Simulation summary

* Ba3H2Si2O6 (P3): r2SCAN+rVV10 formation energy per atom -2.59 eV atom⁻¹
* Sc4CoNi4Si (P4/m): r2SCAN shear modulus of elasticity 44.6 GPa, E-modulus 119 GPa
* CsAs2S3 (Pmmn): r2SCAN+rVV10 bulk modulus B 13 GPa
* Ge<sub>2</sub>NaO<sub>5</sub>Rb (P2<sub>1</sub>/c): HSE06 computed direct band gap 4.92 eV, computed energy gap including spin-orbit interaction 4.92 eV, density 3.69 g/cm³, ΔE vs. competing phases 12 meV per atom
* beta-PbO (Pbcm): an optimally tuned hybrid with spin-orbit coupling computed band gap 3.13 eV; vs observed: band gap = 2.67 eV (orthorhombic, 300 K, indirect)
* ClGaMgS<sub>3</sub>Zn (Pm): HSE06 cell volume per atom 22.1 Å³/atom
* CaMnO<sub>6</sub>Te (P312): r2SCAN+U net magnetization 0.00 μB/atom
* Ca<sub>3</sub>CuLi<sub>8</sub>N<sub>12</sub>P<sub>3</sub>Sr<sub>3</sub> (P2<sub>1</sub>): HSE06 formation energy per atom -0.85 eV atom⁻¹
* FeGdIn<sub>12</sub>Se<sub>21</sub> (P1): r2SCAN+rVV10 maximum local moment m<sub>max</sub> 6.97 μB, μ<sub>0M</sub> 0.00 T, ferromagnetic stabilization energy relative to the lowest competing magnetic order -8 meV per magnetic atom
* NiSnP2S6 (R3), (01-12) surface: r2SCAN+rVV10 specific surface energy 0.22 J/m²
* Li5Ag4CuSc6In4O20 (C2/m): r2SCAN shear modulus of elasticity 40 GPa, E-modulus 107 GPa
* I<sub>6</sub>Nb<sub>3</sub>Te<sub>2</sub> (P3m1): r2SCAN+D4 formation energy per atom -0.59 eV atom⁻¹